Relaxed structures from a DFT study of an O vacancy holding one H in amorphous Sn-Zn oxide (Sn:Zn = 1:2)

They can include metastable forms and reference structures, such as a clean host or a free molecule. Learned potentials proposed many of the starting structures, and made any amorphous part.

A periodic cell (HO87Sn22Zn44, charge +1), relaxed in HSE06:
154
Lattice="12.4303 0 0 0 12.4303 0 0 0 12.4303" pbc="T T T"
O 8.74 3.811 0.085
O 5.171 6.096 0.058
O 10.672 9.186 0.249
O 6.493 11.658 0.308
Zn 0.412 5.797 0.42
O 9.866 11.835 0.354
Zn 8.08 0.4 0.478
O 2.538 6.53 0.54
O 2.723 12.067 0.613
Zn 11.536 0.419 0.651
O 6.474 2.495 0.716
O 1.953 9.216 0.701
Sn 9.094 5.711 0.752
Sn 6.415 9.599 0.815
Zn 4.743 12.029 1.105
H 1.323 2.049 1.209
Zn 4.677 2.779 1.286
O 0.243 7.498 1.62
O 0.922 4.563 1.724
O 7.265 5.226 1.671
Sn 10.089 10.43 1.842
Sn 7.883 3.27 1.942
O 9.649 7.178 1.867
O 6.778 7.814 1.86
Zn 1.669 10.779 1.907
O 12.061 11.056 1.913
O 8.642 1.455 1.969
O 8.128 9.99 2.025
Zn 2.404 1.173 2.14
Sn 5.499 6.197 2.108
Sn 2.238 7.68 2.195
O 4.335 1.118 2.284
O 11.536 1.331 2.335
O 9.72 4.359 2.35
O 4.357 4.416 2.402
O 4.219 7.751 2.415
O 5.353 10.501 2.36
Sn 0.139 2.98 2.505
Zn 11.328 7.625 2.904
Zn 2.495 4.597 3.143
Sn 8.34 8.036 3.143
O 2.119 9.39 3.341
O 1.497 12.292 3.339
O 10.172 9.069 3.447
Zn 4.104 9.678 3.548
Zn 6.94 10.723 3.506
O 9.958 11.72 3.465
Zn 8.746 0.795 3.717
O 1.749 2.786 3.721
Sn 11.908 12.19 3.714
O 7.262 3.276 3.824
O 2.276 6.423 3.857
Zn 5.149 0.782 4.058
Sn 10.157 5.084 4.133
O 11.704 3.611 4.192
Zn 5.405 3.898 4.177
O 5.483 5.932 4.222
O 8.525 6.4 4.312
O 11.569 6.404 4.298
O 6.974 12.38 4.424
O 7.488 9.17 4.51
O 4.135 11.659 4.747
Zn 2.37 0.067 5.044
Zn 3.897 6.92 5.021
Zn 1.23 9.534 5.049
O 4.864 2.354 5.081
O 12.019 10.67 5.098
O 12.018 0.972 5.325
O 4.305 8.902 5.311
Zn 10.176 9.761 5.325
Zn 0.718 6.197 5.406
Zn 7.026 5.869 5.492
O 8.858 1.273 5.63
Sn 0.672 2.801 5.593
Zn 8.012 3.045 5.663
O 9.568 4.316 5.798
Zn 6.185 8.72 5.791
O 1.589 4.542 5.935
O 0.951 8.02 6.202
O 2.081 1.521 6.306
O 2.091 10.86 6.321
Sn 7.66 12.133 6.322
O 9.147 10.908 6.527
Zn 10.553 1.429 6.629
O 6.734 4.211 6.597
O 10.105 8.283 6.648
Sn 4.13 10.786 6.57
Zn 4.022 2.085 6.69
O 6.239 10.662 6.697
O 6.598 7.212 6.862
Zn 0.206 11.466 6.853
O 3.63 6.53 7.037
O 11.751 2.947 7.123
Zn 2.839 4.823 7.339
O 11.866 6.009 7.324
Zn 8.517 7.524 7.441
Zn 2.604 8.174 7.493
O 4.132 0.177 7.577
Sn 10.558 4.526 7.575
Sn 11.816 7.98 7.652
O 9.02 2.995 7.91
O 7.26 0.659 8.024
O 4.17 9.38 7.997
O 11.855 9.989 8.008
O 3.459 3.241 8.12
O 8.954 5.72 8.148
Zn 2.29 0.675 8.194
Zn 10.061 10.793 8.231
O 10.221 0.396 8.342
Sn 7.462 4.454 8.408
Zn 5.089 6.886 8.381
Zn 6.343 9.724 8.459
O 0.571 12.383 8.523
O 1.148 8.055 8.845
Zn 5.474 0.394 9.018
O 7.578 8.387 8.981
Sn 8.746 1.448 9.216
Zn 0.917 10.046 9.327
O 6.077 5.495 9.383
Zn 11.796 0.931 9.618
O 11.043 4.566 9.564
O 10.553 7.846 9.602
O 5.753 11.025 9.732
O 5.331 2.131 9.902
Zn 2.131 6.765 10.038
O 3.91 7.649 10.036
O 9.322 10.435 9.982
O 2.573 10.838 10.047
O 2.515 1.314 10.09
Sn 3.545 3.037 10.107
O 7.974 3.431 10.111
Zn 4.193 9.74 10.187
O 2.691 4.886 10.299
Zn 11.347 6.309 10.367
O 10.342 1.938 10.501
Sn 8.852 8.441 10.478
O 7.821 0.721 10.842
Zn 7.31 11.204 10.857
Sn 9.912 3.779 10.958
Zn 6.514 6.081 11.148
O 0.124 10.331 11.123
Sn 1.88 12.214 11.246
Zn 6.625 2.384 11.274
O 0.467 7.047 11.305
Zn 10.653 10.773 11.304
O 0.106 0.594 11.482
O 8.375 6.62 11.458
O 7.7 9.423 11.73
O 3.704 3.158 12.101
O 10.85 5.288 12.113
Zn 3.962 7.68 12.055
O 4.819 9.361 12.113
Zn 3.395 5.014 12.219
Sn 0.193 8.755 12.357
